DFT results

With B3LYP-D4/C-PCM with no outer waters, we obtain for aqueous-phase [MoO(C₅H₇O₂)(OH)₂(H₂O)] (distorted octahedral, doublet, ligand bound by 2 carbonyl O; ligand, in any protonation state: acetylacetonate) a length of the O–H bond to the most positive H atom of 0.970 Å, a zero-point vibrational energy of 435.1 kJ mol⁻¹ and a CN(Mo) of 6.
Calculations on dissociation of adsorbed CO into C* and O* on Ir(100) with RPBE//rev-vdW-DF2 (remark: not checked against measurements) yield a ΔE of reaction with adsorbates at infinite separation of 1.04 eV.
With r2SCAN+rVV10, we obtain for Hf(NMe2)4 adsorbed on AlN(10-10), with one F on each top Al and one H on each top N (coverage 1.08 per nm², intact) a Q_Bader(adsorbate), net of 0.10 e and a vacuum energy level shift on adsorption of -1.28 eV.
With rev-vdW-DF2, we obtain for the band of the torsion of NH2 bonded to Si (mixed with the wag of NH2 bonded to Si; one mode per cell) at the reacting site before the step N-H* + N-Hf(NH2)3* → (N)2Hf(NH2)2* + NH3 (earlier: HfCl4 binds at N-H and loses Cl as HCl, then NH3 replaces the grafted group's Cl with NH2, releasing HCl (three times)) on NH₂/NH-terminated β-Si₃N₄(0001) (6.0 NH₂ nm⁻², 6.0 NH nm⁻²) (1.5 nm² cell) (remark: not checked against measurements) an infrared intensity per cell for polarization perpendicular to the surface of 0.1 km/mol.
With DFT-PBEsol, we obtain for an ordered alloy with P substituting for 1 of 16 Ge atoms in Ge [Fd3̄m] (neutral Ge15P cell of symmetry F-43m, in shear on (111) along [11-2], other stresses relaxed) a Cauchy shear stress at 21% shear strain of 3.71 GPa, a Cauchy shear stress at 24.5% shear strain of 3.92 GPa, a Cauchy shear stress at 25.8% shear strain of 3.93 GPa, a Cauchy shear stress at 28% shear strain of 3.89 GPa, a Cauchy shear stress at 31.5% shear strain of 3.83 GPa and a Cauchy shear stress at 35% shear strain of 3.86 GPa.
Calculations on the reaction O-Si(OH)(OEt)2* + H2O → O-Si(OH)2(OEt)* + EtOH (co-reactant's ligand exchange; following O-H* + Si(OEt)4 → O-Si(OEt)3* + EtOH and then O-Si(OEt)3* + H2O → O-Si(OH)(OEt)2* + EtOH; the grafted Si is bonded to one O of the surface) on low-cristobalite SiO₂(101) carrying 4.9 single (Q³) SiOH groups per 100 Å² (1.63 nm² cell) with r2SCAN+rVV10 yield a TS bond length of the new Si-O bond of 1.78 Å, a H-O distance at the transition state (a bond that the reaction forms, shorter of two) of 1.26 Å, a H-O distance at the transition state (a bond that the reaction forms, longer of two) of 1.38 Å, an interatomic O-H distance at the TS for the shorter of two bonds that break of 1.08 Å, a transition-state O-H bond length, longer of the two bonds broken of 1.17 Å and a saddle-point distance R(Si···O) of the bond broken in the reaction of 1.86 Å.
With DFT-r2SCAN, we obtain for an O atom (bonded to 2 Ga and 2 Zn; 2.97 Å from the defect) at an O vacancy holding one H (charge +1; as H on metal; the missing O was bonded to 2 Ga and 2 Zn; nearest metals Zn at 1.8 Å, Ga at 1.9 Å, Ga at 2.4 Å, Zn at 2.4 Å and Ga at 3.5 Å) in amorphous indium gallium zinc oxide with an atomic ratio of In:Ga:Zn = 1:3:6 (remark: such values missed their lab check; a learned potential made the glass) a ¹⁷O quadrupole coupling C_Q (eQV_zz/h) of -2.27 MHz and an electric field gradient asymmetry parameter of 0.39.
Calculations on Al transport along the (112̄3)/[11̄00] symmetric tilt grain boundary in hexagonal close-packed Ru with DFT-PBEsol (remark: the same calculation in r2SCAN missed its lab check) yield an Al_Ru–V_Ru pair migration barrier along [11̄00] of 1.36 eV, an Al_Ru–V_Ru pair migration barrier along [112̄2̄] of 1.51 eV, an Al interstitial(cy) migration barrier along [11̄00] of 0.54 eV and an Al interstitial(cy) migration barrier along [112̄2̄] of 1.14 eV.
Calculations on the band of the C-C stretch of CH bonded to two C and Ru (mixed with the bend of CH bonded to two C and Ru; C-C stretch of CH2 bonded to two C; the highest in wavenumber of 3 such; one mode per cell) at the reacting site after the step Si-H* + Ru(EtCp)(dmpd) → Si-Ru(EtCp)* + Hdmpd (dmpd = 2,4-dimethylpentadienyl) on dimerized Si(100) slab (2×1 reconstruction, one terminal H per dimer atom) (1.2 nm² cell) with DFT-PBEsol (remark: not checked against measurements; the product may have lower forms) yield an infrared intensity per cell for polarization perpendicular to the surface of 0.5 km/mol.
Calculations on a surface Co atom (bonded to 5 Si, and to O of the adsorbate; 0.5 Å below the adsorbate-free surface's top heavy atom) beside reacted RuO4 (split into O3Ru (on Co and Si) and O (on Co and Si)) on clean CoSi₂(111) with the surface stacking sequence Si/Co/Si (coverage 0.91 per nm²) with r2SCAN+rVV10 (remark: other products may be lower) yield a d_min(Co–Si) of 2.29 Å, a largest bond length d(Co–Si) of 2.39 Å and a distance from surface Co to the bonded O atom of the adsorbate of 1.90 Å.
With DFT-r2SCAN, we obtain for an interstitial Ta atom in amorphous hydrogenated silicon nitride, a-SiN:H, containing 20 at.% H (charge +1, mean over cells' lowest sites) (remark: the glass is a bond-switching model) a q_Bader(Ta) of 2.44 e and a net magnetic moment (spin) of 0.0 μB.
Calculations on CF₄ on an isolated monolayer of WSe₂ (coverage 0.66 per nm², intact) with r2SCAN+rVV10 yield a deformation energy of the surface of 0.00 eV, an adsorbate strain energy (distortion/interaction analysis) of 0.00 eV, a ΔE_int of the deformed adsorbate and slab of -0.18 eV, a dispersion component of the adsorption energy from the nonlocal correlation functional of -0.14 eV, a ΔZPE of adsorption of 0.01 eV and a highest-frequency harmonic mode of the adsorbate of 1238 cm^-1.